Calculated properties

Calculations on a Br atom occupying an O lattice site (next to 1 Cu) in Ca2CuO3 (dicalcium cuprate) (Immm, no. 71) (1 in every 15 substituted) with DFT (PBEsol) yield a density of states within about 0.4 eV of the Fermi level of 0.177 states/eV per atom.

Calculations on a Sn atom occupying a Ga lattice site in LaRu2Ga2B (P4/mmm, no. 123) (1 in every 8 substituted) with DFT (r2SCAN) yield a lattice constant a of 4.210 Å, a lattice constant c of 5.694 Å, a mean distance from the doped site to its 5 nearest neighbours of 2.683 Å and a change in volume per atom of 1.770 %.

Calculations on Be substituting for Al (site 1 of 4) in GaAl4NAs4 (Cm) (12.5% Be) with DFT-LDA yield a calculated gap between filled and empty levels of 0.000 eV.

With DFT (PBEsol), we obtain for the (100) surface of Ca2Pd2Ag (Immm) (4.5 Å film) a surface energy of 1.05 J/m².

With hybrid DFT (HSE06), we obtain for Pd2AuAg2In2 (C2/m) (remark: doubtful: it includes the strain energy of another functional's geometry) a formation energy of -0.33 eV per atom.

Calculations on RhCo (P-3m1) with DFT (r2SCAN) (remark: doubtful) yield a volume of 12.5 Å³ per atom.

Calculations on the (100) surface of AgAl (C2/m, no. 12) (slab thickness = 4.1 Å) with HSEsol yield a work function of 4.33 eV.

With r2SCAN+D3(BJ), we obtain for a free-standing 2D crystal of NbMn2S6 (C2/m, no. 12) (1L) a magnetic moment of 0.58 μB per atom.

With DFT (PBEsol), we obtain for the (010) surface of PdNi2Ge2 (Pm, no. 6) (slab thickness = 9.2 Å) a surface energy of 1.59 J/m².

With DFT (r2SCAN), we obtain for the (10-10) surface of Sc4RhPt2Zn (R-3m, no. 166) (slab thickness = 5.3 Å) a work function of 3.41 eV.

Calculations on a sheet of HfTiSSe3 (Pm) (3 layers) with rVV10 yield a work function of 5.54 eV.

With DFT (r2SCAN), we obtain for the (100) surface of YRuZn2 (I4/mmm) (4.0 Å film) (remark: doubtful) a density of states within about 0.2 eV of the Fermi level of 0.679 states/eV per atom.

Calculations on Mg3Cd3Hg9P2Te13 (P1) (far pair) with CHGNet 0.3.0 (machine-learned potential) yield an interaction energy of the pair (negative for attraction) of -0.328 eV.

Calculations on a Cd atom occupying an Al lattice site in LaYAl2 (P4/mmm, no. 123) (1 in every 16 substituted) with PET-OMat-S (machine-learned potential) yield a substitution energy of 0.11 eV.

With DFT (PBEsol), we obtain for a neutral S vacancy defect in Li3TaSSe3 (R3m, no. 160) (32-atom supercell) a calculated gap between filled and empty levels of 1.306 eV.

With SevenNet-l3i5 (machine-learned potential), we obtain for xenotime-type holmium orthoarsenate a volume of 13.4 Å³ per atom.